compound  system  theory  remark  magnetization integrated over the atomic spheres of the Si at 4.94 fs [Bohr magnetons]  magnetization integrated over the atomic spheres of the Si at 10.74 fs [Bohr magnetons]  magnetization integrated over the atomic spheres of the Si at 17.17 fs [Bohr magnetons]  magnetization integrated over the atomic spheres of the Si at 22.92 fs [Bohr magnetons]  magnetization integrated over the atomic spheres of the Si at 30.52 fs [Bohr magnetons]  magnetization integrated over the atomic spheres of the Si at 39.32 fs [Bohr magnetons]
F- and NH-containing amorphous Si3N4 after atomic rearrangement  recoil ejection of Si from the surface, kick along the outward normal to the Si atom, which has 4 Si-N bonds to the surface and lies 1.73 Å below the highest atom, 1.16 nm² cell at 0 K, one trajectory after a recoil of 18.44 eV  r2SCAN molecular dynamics  a learned potential made the glass  0.00  0.23  0.18  0.01  0.03  0.22